DFT results

When orthorhombic CaTiO$_3$ is calculated with r²SCANh, the computed least direct gap is 3.68 eV, the density is 4.08 g/cm³ and the energy above competing phases is -33 meV/atom. Experiment gives it a smallest direct gap of 3.5 eV (orthorhombic perovskite, Gamma-Gamma, approximate) and a density of 4.03 g/cm³ (perovskite, 293 K). We ran HSE06 on CdSc$_2$S$_4$ (Fd$\bar{3}$m, No. 227) and found that its computed least direct gap is 1.97 eV. In experiments on it, the band gap is 2.3 eV (spinel).